PBEsol run on GeSiN2O (space group Cm), -2.25% biaxial strain in the (100) plane finished: calculated band-gap energy = 3.92 eV
SCAN run on C40 tungsten disilicide finished: calculated band-gap energy = 0.27 eV [observed: WSi2 (hexagonal, P6222): band gap 0.4 eV (film, resistivity vs temperature)]
revPBE run on Y₃GaAs₄ (space group P3m1, trigonal), at 8 GPa finished: calculated band-gap energy = 0.18 eV
HSE06 run on GaAlN₂ (space group P3m1, trigonal) finished: calculated band-gap energy = 3.91 eV